Computed values

Formula  Space group  System  Theory  Remark  Result
otherwise H-covered Si(110)  -  reaction SiH2Cl2(g) → SiH2Cl* + Cl* (dissociative adsorption; SiH2Cl goes to the Ge atom and Cl to the Si atom) at two bonded surface atoms (bare Si and bare Ge), 1.25 nm² cell  transition-state theory on HSE06-D3(BJ)//r2SCAN+rVV10 with a CCSD(T) cluster correction  r2SCAN+rVV10 missed its lab check on barriers  log10 of the rate constant of crossing the barrier in s⁻¹ (from the adsorbed state, 800 °C) 10.4; log10 of the rate constant of crossing the barrier in s⁻¹ (from the adsorbed state, 1000 °C) 10.6
a stack of MoSe2, MoSe2 and WSe2 (bottom to top) in AbA CaC AcA stacking  -  sites lettered from the bottom, anions in capitals, strained to a common lattice  optB86b-vdW  not checked against measurements  lattice constant 3.293 Å; interlayer binding energy (per interface) 25.17 meV/Å²; electrostatic potential step (vacuum above minus below) 92.0 mV; out-of-plane 2D polarization (positive upward) 0.815 pC/m
SiMe3(NMe2) adsorbed on hydroxylated bixbyite Y2O3(111), with 3.1 bridging OH per nm²  -  molecular adsorption, coverage 0.52 nm⁻²  rev-vdW-DF2//r2SCAN+rVV10  not checked against measurements  adsorption energy (negative if bound) -0.77 eV
IrCl on Al/Ir-terminated IrAl(110)  -  -  RPBE//rev-vdW-DF2  the same calculation in rev-vdW-DF2 missed its lab check  formation energy (against Ir(s), HCl(g) and H2(g)) 0.21 eV
the aqueous cleavage of the B-O bond of B(OH)F-OSi(OH)3 (a cluster model of borosilicate glass) by HF2⁻  -  3 further explicit waters, etchant at 1 mol/L, associative path  ωB97M-V/SMD//B3LYP-D4  this method missed its lab check  electronic energy of the reactant complex relative to the separated reactants -55.3 kJ/mol; electronic energy of the first transition state relative to the separated reactants (B-F forms) -50.9 kJ/mol; electronic energy of the intermediate relative to the separated reactants (adduct) -97.9 kJ/mol; electronic energy of the second transition state relative to the separated reactants (B-O breaks and 2 H transfers) -50.3 kJ/mol; electronic energy of the product complex relative to the separated reactants -116.3 kJ/mol
As_Si in NiSi(111) (Ni/Si-terminated, site depth 0.3 Å)  -  indices refer to a cell with b < a < c  RPBE on rescaled rev-vdW-DF2 geometries  the same calculation in rev-vdW-DF2 missed its lab check on pure metals  substitution energy (As taken from gaseous AsH3 minus 3/2 H2, Si returned to solid Si) -0.65 eV; segregation energy (from the like site 4.9 Å deep, negative if this site is favored) -0.98 eV
amorphous multicomponent oxide with In, Ga and Zn cations in a mole ratio of 2:1:1  -  O atom (bonded to 1 In, 1 Ga and 1 Zn; 2.85 Å from the defect) at an O vacancy (charge 0; the missing O was bonded to 1 In and 2 Ga; nearest metals In at 1.5 Å, Ga at 1.7 Å, Ga at 2.8 Å, Zn at 3.2 Å and Zn at 3.3 Å)  HSE06 on r2SCAN geometries  such values missed their lab check; a learned potential made the glass  quadrupole coupling C_Q of ¹⁷O 5.39 MHz
aqueous [NbOCl(OH)4]²⁻  -  octahedral, singlet  ωB97M-V/SMD//B3LYP-D4 with 12 explicit outer waters  a species often fell apart among outer waters  total intrinsic atomic orbital charge on the outer waters -0.51 e
bare tungsten(110)  -  Mo(CO)6 adsorbed on a full inhibitor layer of 2,2,6,6-tetramethyl-3,5-heptanedione (enol) (bound by Hthd → C11H19O2* + ½ H2; 1.3 per nm²), 1.48 nm² surface unit cell, gas-phase pressure of 10 Pa  transition-state theory on optB88-vdW//r2SCAN+rVV10  not checked against measurements; it binds more strongly between the inhibitors; its electronic state is in doubt; with estimated vibrations  log10 of the equilibrium fractional coverage by the intact molecule, ignoring reactions (250 °C) -6.9
the transition state in the aqueous cleavage of the Ge-H bond of GeH(GeH3)2-H (a cluster model of germanium) by water  -  4 further explicit waters, in pure water, direct path with no adduct; at this point: Ge-O forms, Ge-H breaks and 5 H transfers  B3LYP-D4/C-PCM  -  Ge-H distance (bond to the leaving group) 1.792 Å; magnitude of the imaginary frequency 367 cm-1; Ge-O distance (forming bond) 2.103 Å; angle between the forming bond and the bond to the leaving group 177 degrees
the reaction cyclo[CH(SiCl2)CHCHCHCH]* → cyclo[CH(SiCl)CHCHCHCH]* + Cl* on Si-terminated C54-TiSi2(111)  -  -  harmonic transition-state theory on RPBE//rev-vdW-DF2  -  log10 of the forward rate constant in s⁻¹ (200 °C) 12.0; log10 of the forward rate constant in s⁻¹ (300 °C) 12.2; log10 of the forward rate constant in s⁻¹ (400 °C) 12.3; log10 of the backward rate constant in s⁻¹ (300 °C, per site at unit coverages) 11.6
FSG (SiOF) with 7 at.% F (modeled as Si₃₆F₈O₆₈)  -  reaction Si-F + HF → Si-F + HF of one molecule with one Si-F bond, at one 1.59 Å Si–F bond selected for a low product energy, attacked Si coordinated by 1 F and 3 O, leaving F by 1 Si  transition-state theory on r2SCAN+rVV10  not checked against measurements; the glass is a bond-switching model; no tunnelling or back reaction  log10 of the prefactor in s⁻¹ (including the zero-point term, 900 °C) 12.2
cobalt aluminide (CoAl)  Pm3̄m  free-standing (110) nanofilm (thickness 1.2 nm), thickness: 6 atomic layers, top-side adsorbate: ordered Cl at 8.9 atoms/nm², temperature: 300 K, transport direction: [001]  r2SCAN on rescaled PBEsol geometries  not checked against measurements; the adsorbed atoms are so close that they probably repel and overlap  ballistic conductance per width 9.03 G₀/nm; ballistic conductance per cross-sectional area 0.584 ×10¹⁵ S/m²; ratio to the bulk's ballistic conductance per area 1.40; ratio to the bulk's conductivity (at the same constant relaxation time) 1.09; ratio to the clean film's ballistic conductance (along the same crystal direction) 0.853
clean CoSi₂(111) with the surface stacking sequence Si/Co/Si  -  surface Si atom (bonded to 3 Co and Si, and to N of the adsorbate; level with the adsorbate-free surface's top heavy atom) beside intact adsorbed Sn(NMe2)4, coverage = 0.91/nm2  r2SCAN+rVV10  partly dissociated, with a bond stretched by over 18%; at best metastable, as a reacted form is lower  shortest bond length Si-Co 2.28 Å; longest bond length Si-Co 2.32 Å; bond length Si-Si 2.49 Å; bond length Si-N (to the adsorbate) 1.94 Å
gaseous GaMe2Ph⁻  -  doublet, anion of: dimethyl(phenyl)gallium  ωB97X-D3(BJ)  -  zero-point energy 4.365 eV
amorphous In-Ga-Zn oxide (In:Ga:Zn = 10:1:1)  -  O atom (bonded to 4 In; 3.28 Å from the defect) at an O vacancy (charge 0; the missing O was bonded to 3 In; nearest metals In at 1.5 Å, In at 1.9 Å, In at 2.6 Å, In at 3.0 Å and In at 3.5 Å)  r2SCAN meta-GGA  such values missed their lab check; a learned potential made the glass  quadrupole coupling C_Q of ¹⁷O 3.19 MHz; field-gradient asymmetry η 0.21
reaction MoH2(EtCp)2* + O* → MoH2(cyclo[C(CH2CH2)CHCHCHCH])(EtCp)* + OH* on Mo(110)  -  -  rev-vdW-DF2  this method puts whole depositions too far uphill  reaction energy (each species adsorbed separately) 0.64 eV
amorphous multicomponent oxide with In, Ga and Zn cations in a mole ratio of 1:3:2  -  O atom (neighbours Ga at 1.83 Å (which has 4 O), Zn at 1.96 Å (5 O), In at 2.04 Å (4 O); 2.84 Å from the defect) at an O vacancy (charge +1; the missing O was bonded to 2 In, 1 Ga and 1 Zn; nearest metals In at 2.0 Å, In at 2.0 Å, Ga at 2.2 Å, Zn at 2.5 Å and Zn at 3.6 Å)  HSE06 on r2SCAN geometries  a learned potential made the glass; this form is never the stable one in HSE06  net s spin on the atom (in its PAW sphere) 0.007 electrons; net p spin on the atom (in its PAW sphere) 0.054 electrons
the intermediate in the aqueous cleavage of the Si-C bond of Si(OH)2F-CH2SiH3 (a cluster model of SiC or SiCO) by HF2⁻  -  3 further explicit waters, etchant at 1 mol/L, associative path; at this point: adduct  B3LYP-D4/C-PCM  -  Si-C distance (bond to the leaving group) 1.870 Å
elementary step CN* → C* + N* on RhAl(110) (Al/Rh-terminated)  -  -  r2SCAN+rVV10//rev-vdW-DF2  the same calculation in rev-vdW-DF2 missed its lab check  activation barrier from the adsorbed reactant 2.87 eV
SnMo6S8  R-3  r2SCAN structure  HSE06 hybrid DFT  -  ballistic conductance per area (across the (0001) plane) 0.234 ×10¹⁵ S/m²; ballistic conductance per area (across the (10-10) plane) 0.196 ×10¹⁵ S/m²; ballistic conductance per area (across the (11-20) plane) 0.193 ×10¹⁵ S/m²; ballistic conductance per area (across the (10-11) plane) 0.213 ×10¹⁵ S/m²
monoclinic (P21/c) HfO2 with Al on 6.25% of the cation sites and Nb on 6.25% of the cation sites  -  clamped to the polar phase's (001) plane at 0% biaxial strain, in its own lowest orientation, one quasi-random Hf28Al2Nb2O64 cell  DFT-LDA  not checked against measurements  mean static permittivity (at fixed strain) 18.7; static permittivity normal to the film (at fixed strain, with its long axis along the film's normal and its twofold axis in the film's plane) 15.4; mean optical permittivity 5.08; lowest principal static permittivity (at fixed strain) 15.2; middle principal static permittivity (at fixed strain) 20.2; highest principal static permittivity (at fixed strain) 20.5
In-Zn-O in the amorphous phase (In:Zn at. ratio 1:5)  -  In atom (neighbours O at 2.09, 2.09, 2.10, 2.19 and 2.51 Å; nearest metal Zn at 3.16 Å; 4.92 Å from the defect) at an O vacancy (charge +1; the missing O was bonded to 2 In and 2 Zn; nearest metals In at 2.0 Å, Zn at 2.1 Å, In at 2.5 Å, Zn at 2.6 Å and Zn at 3.4 Å)  r2SCAN meta-GGA  a learned potential made the glass; it may ionize in a larger cell; this form is never the stable one in HSE06  net s spin on the atom (in its PAW sphere) 0.003 electrons; net p spin on the atom (in its PAW sphere) 0.001 electrons; net d spin on the atom (in its PAW sphere) 0.000 electrons
Ge–H oxidation reaction between the germanium model cluster GeH(GeH₃)₂-H and H₂O₂ in water  -  microsolvated by 2 additional waters, 1 mol/L etchant, concerted oxidation  r2SCAN-D4/SMD//B3LYP-D4  this method missed its lab check; the change with temperature is unreliable; B3LYP-D4 and ωB97M-V disagree, so the saddle may be misplaced; ωB97M-V's barriers for Ge and SiGe are far above those from measured etch rates  log10 of the Eyring rate per bond in s⁻¹ (80 °C, 1 mol/L of etchant) -1.1